DFT results

orthorhombic Sr2SnS3F2 (No. 62)
functional: LDA
E_f: -2.3 eV/atom

orthorhombic LaPt (No. 63)
functional: r2SCAN
E_f: -1.3 eV/atom
experiment: formation enthalpy = -199 kJ/mol (298 K, high temperature calorimetry)

cubic SrTiO3
functional: r2SCAN+D3
E_f: -3.5 eV/atom
experiment: formation enthalpy = -397 kcal/mol (perovskite, 298 K)

rhombohedral CsIO3 (No. 160)
functional: r2SCAN0
E_f: -0.9 eV/atom
experiment: CsIO3 (phase not stated): formation enthalpy = -525.9 kJ/mol (298 K)